Compound, Case, Theory, Remark, Result
clean TiN(100), "reaction [C2H5S]* + Ru(tmm)(CO)3 → [C2H5S]Ru(tmm)(CO)2* + CO (Ru(tmm)(CO)3 = tricarbonyl(trimethylenemethane)ruthenium) at a full inhibitor layer of diethyl sulfide (bound by Et2S → C2H5S* + C2H5*; 2.2 per nm²), 1.78 nm² periodic slab model", r2SCAN+rVV10, an unconfirmed saddle, "d_TS(Ru–S), reacting atoms 3.04 angstrom; d_TS(Ru–C), reacting atoms 2.46 angstrom"
amorphous Al2O3 surface bearing 7.2 OH groups per nm², "bis(acetylacetonato)dioxomolybdenum adsorbed, 2.22 nm² periodic slab model", HSE06-D3(BJ)//r2SCAN+rVV10, not checked against measurements; includes a surface proton's move; one patch of a glass that a learned potential made; the slab has a lower form, molecular adsorption energy (negative if bound) -2.20 eV
clean (0001) facet of Ru, "reaction Ru(EtCp)2 → C14H17Ru* + H* (by C-H scission; Ru(EtCp)2 = bis(ethylcyclopentadienyl)ruthenium) at a full inhibitor layer of 1,3-diisopropylimidazol-2-ylidene (bound by IiPr → C9H15N2* + ½ H2; 1.9 per nm²), 1.57 nm² supercell, gas pressure 10 Pa", transition-state theory on optB88-vdW//r2SCAN+rVV10, not checked against measurements; with estimated vibrations, "Arrhenius E_a of the reaction from the adsorbed state at 250 °C 1.23 eV; log10 k_fwd (k_fwd in s⁻¹, adsorbed reactant) at 250 °C 0.9; log10 of the backward rate constant (s⁻¹) at 250 °C 8.8; log10 of the reaction probability at 250 °C -9.8"
(0001)-oriented wurtzite ZnO with a hydroxyl-terminated surface carrying 5.6 bridged OH groups/nm², "reaction MoF6 → MoF5* + F*, 1.08 nm² periodic slab model", rev-vdW-DF2//r2SCAN+rVV10, r2SCAN+rVV10 missed its lab check on barriers; includes a rearrangement of the surface; other bonds change too; the polar slab has an unscreened field, ΔE‡ (from the adsorbed state) 0.20 eV
clean (110) facet of W, "ZrCl4 adsorbed on a full inhibitor layer of butanethiol (bound by BuSH → C4H9S* + ½ H2; 6.1 per nm²), less one molecule per cell,, 1.48 nm² periodic slab model", transition-state theory on r2SCAN+rVV10, not checked against measurements; it binds more strongly between the inhibitors; rates may be too high at low temperature; the reference layer relaxed to a lower form; with estimated vibrations, activation energy for molecular desorption from the Arrhenius equation at 250 °C 0.40 eV; log10(A_des / s⁻¹) for molecular desorption at 250 °C 16.4; log10 of the rate coefficient for molecular desorption in s⁻¹ at 150 °C 11.5; log10 of the rate coefficient for molecular desorption in s⁻¹ at 250 °C 12.5; log10 of the rate coefficient for molecular desorption in s⁻¹ at 350 °C 13.1
"bare NiSi(010), in the setting Pnma, whose b is the shortest axis", "reaction Ru(EtCp)2 → Ru(EtCp)* + EtCp* (Ru(EtCp)2 = bis(ethylcyclopentadienyl)ruthenium), 1.13 nm² cell, gas at 10 Pa", transition-state theory on r2SCAN+rVV10, this method missed its lab check on sticking probabilities; a higher saddle may lie on the way; crowded by its periodic images; the adsorbed molecule has a nearly broken bond; the slab has a lower form, "Arrhenius E_a of the reaction from the adsorbed state at 250 °C 0.43 eV; log10(A / s⁻¹) for the reaction from the adsorbed state at 250 °C 13.4; log10 k_fwd (k_fwd in s⁻¹, adsorbed reactant) at 250 °C 9.2"
"Mo native oxide, modeled as a-MoO3 with 4.1 OH/nm²", "reaction O-H* + Mo(PhEt)2 → O-Mo(PhEt)(PhEt·H)* (Mo(PhEt)2 = bis(ethylbenzene)molybdenum), 1.46 nm² periodic slab model", rev-vdW-DF2//r2SCAN+rVV10, not checked against measurements; one patch of a glass that a learned potential made; other bonds change too, "final-state energy with products adsorbed, relative to reactants at infinite separation -1.17 eV"
"β-Si3N4(0001) with 6.0 OH and 6.0 NH per nm², carrying the product of O-H* + Ru(PhEt)(Et-chd) → O-Ru(PhEt)(Et-chd·H)*", "reaction Ru(PhEt)(Et-chd·H)* + H2 → RuH(PhEt)* + Et-chd·H2, 1.50 nm² supercell, gas pressure 10 Pa", transition-state theory on HSE06-D3(BJ)//r2SCAN+rVV10, not checked against measurements; a lower path may exist; the slab has a lower form, "Arrhenius E_a of the reaction from the adsorbed state at 250 °C 0.68 eV; log10 k_fwd (k_fwd in s⁻¹, adsorbed reactant) at 250 °C 4.1; log10 of the backward rate constant (s⁻¹) at 250 °C 12.7; log10 of the reaction probability at 250 °C -8.5"
clean (111) facet of Cu, "reaction Rh(acac)3 → Rh(acac)2* + acac* (Rh(acac)3 = tris(acetylacetonato)rhodium), 1.48 nm² periodic slab model", RPBE//r2SCAN+rVV10, not checked against measurements, "annealed-surface reaction energy, separated reactants to adsorbed products 2.24 eV"
clean (0001) facet of Co, "(1,3-cyclohexadiene)(p-cymene)ruthenium adsorbed, 1.47 nm² periodic slab model", transition-state theory on r2SCAN+rVV10, "a lower, reacted state exists", activation energy for molecular desorption from the Arrhenius equation at 250 °C 1.52 eV; log10(A_des / s⁻¹) for molecular desorption at 250 °C 18.8; log10 of the rate coefficient for molecular desorption in s⁻¹ at 150 °C 0.7; log10 of the rate coefficient for molecular desorption in s⁻¹ at 250 °C 4.2; log10 of the rate coefficient for molecular desorption in s⁻¹ at 350 °C 6.5; log10 of the rate coefficient for molecular desorption in s⁻¹ at 450 °C 8.2
amorphous SiO2 surface bearing 4.1 OH groups per nm², "reaction Co(CO)3(NO) → Co(CO)2(NO)* + CO at a full inhibitor layer of (dimethylamino)trimethylsilane (bound by SiMe3(NMe2) + H* → SiC3H9* + C2H7N; 2.8 per nm²), 1.45 nm² periodic slab model", r2SCAN+rVV10, one patch of a glass that a learned potential made; the slab has a lower form, "d_TS(Co–O), reacting atoms 2.74 angstrom; d_TS(Co–C), reacting atoms 3.52 angstrom"
Si(100) (2×1) reconstructed surface with every dimer atom capped by one Cl, "reaction Cl* + Hf(MeCp)2Me(OMe) → Me* + Hf(MeCp)2Cl(OMe) (Hf(MeCp)2Me(OMe) = methoxo(methyl)bis(methylcyclopentadienyl)hafnium), 1.18 nm² supercell, gas pressure 10 Pa", transition-state theory on optB88-vdW//r2SCAN+rVV10, r2SCAN+rVV10 missed its lab check on sticking probabilities; a lower path may exist; the saddle covers only part of the step, "Arrhenius E_a of the reaction from the adsorbed state at 250 °C 0.66 eV; log10 k_fwd (k_fwd in s⁻¹, adsorbed reactant) at 250 °C 5.5; log10 of the backward rate constant (s⁻¹) at 250 °C -4.9; log10 of the reaction probability at 250 °C -6.0"